Rb<sub>3</sub>CmAt<sub>6</sub> (C2)
functional: r2SCAN+rVV10
onset of opposite-spin states below the top of the valence band: 0.16 eV
width of the fully spin-polarized energy window above the CBM: 0.82 eV

Fe<sub>2</sub>RuZnC (P4/mmm)
functional: DFT (r2SCAN)
elastic constant C<sub>11</sub>: 351 GPa
elastic constant C<sub>12</sub>: 92.6 GPa
elastic constant C<sub>13</sub>: 95.9 GPa
elastic constant C<sub>33</sub>: 473 GPa
elastic constant C<sub>44</sub>: 69.1 GPa
elastic constant C<sub>66</sub>: 76.6 GPa

Na4CoO3 (Cc)
functional: r2SCAN+U shifted to the HSE06 gap
n<sub>b</sub>(589 nm): 1.78
c-axis refractive index at 589 nm: 1.79
refractive index n at 589 nm for polarisation normal to (100): 1.82

Rb<sub>3</sub>PbGe<sub>2</sub>Cl<sub>9</sub> (P-3m1)
functional: r2SCAN+rVV10
normalized first moment of the occupied Ge 4s projected density of states about the VBM: -7.07 eV
4p orbital population per Ge atom (occupied states): 1.6
3p orbital population per Cl atom (occupied states): 5.5
normalized first moment of the occupied Cl 3p projected density of states about the VBM: -3.97 eV

Ti<sub>5</sub>MnFe<sub>4</sub> (P4/mmm)
functional: DFT (r2SCAN)
K<sub>0</sub>: 176 GPa

BiInS (C2/m)
functional: r2SCAN+rVV10
elastic constant C<sub>44</sub>: 18.9 GPa
elastic constant C<sub>55</sub>: 10.9 GPa
elastic constant C<sub>66</sub>: 10.2 GPa
elastic constant C<sub>15</sub>: 2.1 GPa
elastic constant C<sub>25</sub>: 6.2 GPa
elastic constant C<sub>35</sub>: -5.0 GPa

Zr<sub>2</sub>RhGe (Pmc2<sub>1</sub>)
functional: DFT (r2SCAN)
Zr 4d partial density of states at the Fermi level per eV per Zr atom: 1.06
Rh 4d partial density of states at the Fermi level per eV per Rh atom: 0.61
Ge 4s partial density of states at the Fermi level per eV per Ge atom: 0.012
Ge 4p partial density of states at the Fermi level per eV per Ge atom: 0.17

Sr<sub>5</sub>InSi<sub>2</sub> (I4/mcm)
functional: DFT (r2SCAN)
G: 19.9 GPa
elastic modulus (E): 49.0 GPa
Poisson's coefficient ν: 0.23
calculated density: 3.62 g/cm3
bulk modulus B: 30.3 GPa
A<sub>U</sub>: 0.28

ZnCr<sub>2</sub>TiO<sub>6</sub> (R3)
functional: hybrid DFT (HSE06)
largest magnitude of the magnetisation integrated over one Cr-centred atomic sphere: 2.49 μ_B

Y3Cu2Al4 (C2/m)
functional: DFT (r2SCAN)
wavelength of the reflectance dip: 470 nm
reflectivity at the dip wavelength: 39 %

Ca4AuZn3 (Pmm2)
functional: DFT (r2SCAN)
5d orbital population per Au atom (occupied states): 9.8
Au 5d-band center vs. E<sub>F</sub> (occupied states): -4.93 eV
3d orbital population per Zn atom (occupied states): 10
Zn 3d-band center vs. E<sub>F</sub> (occupied states): -7.41 eV

Ca<sub>2</sub>Pt<sub>6</sub>Ge<sub>3</sub> (P-62m)
functional: DFT (r2SCAN)
absorptive part of the interband relative permittivity at 3 eV: 14
absorptive part of the interband relative permittivity at 5 eV: 6.1

CuSb3(PO4)6 (R3)
functional: DFT (r2SCAN)
K/G: 1.46
longitudinal sound velocity: 6.09 km/s
S-wave velocity V<sub>S</sub>: 3.64 km/s
average speed of sound: 4.03 km/s
Debye temperature: 512 K
κ<sub>L</sub>,min: 1.4 W/mK

SrAmO4 (Pbcm)
functional: DFT (r2SCAN)
b-axis hole mass m<sub>h</sub>,b: 2.2 m_e
hole effective mass along c: 5.6 m_e
hole effective mass along a: 6.0 m_e

Sr<sub>2</sub>CaNpO<sub>6</sub> (P2<sub>1</sub>/c)
functional: DFT (r2SCAN)
K<sub>0</sub>: 111 GPa

C<sub>3</sub>H<sub>4</sub>BrN<sub>3</sub>O<sub>3</sub>Pb (Pna2<sub>1</sub>)
functional: r2SCAN+rVV10
E_above_hull: 138 meV per atom
E<sub>coh</sub>: 4.62 eV/atom
calculated density: 3.78 g/cm3
energy of formation including the spin-orbit interaction: -0.596 eV/atom